DFT results

PaC (Pmmm)
functional: r²SCAN+rVV10
ΔE$_{f}$: -0.21 eV per atom

boron nitride (BN) (#194)
functional: DD-r²SCANH
DD-r2SCANH minimum direct gap minus fundamental gap: 0.74 eV

PbOF (P2/c)
functional: DD-r²SCANH with spin-orbit coupling
calculated bandgap: 2.81 eV

RbGaTe$_{2}$ (#140)
functional: r²SCAN
ΔE$_{f}$: -0.85 eV per atom